formula, functional, remark, thermodynamic threshold energy at 0 K [eV]
gas-phase ion-pair formation e⁻ + RuMeF2 → RuMeF⁺ + F⁻ + e⁻, ωB97M-V//ωB97X-D3(BJ), not checked against measurements, 9.76
gas-phase DI channel e⁻ + SiHCl₂I → 2e⁻ + SiHClI⁺ + Cl, B2GP-PLYP-D3(BJ)//ωB97X-D3(BJ), not checked against measurements, 12.04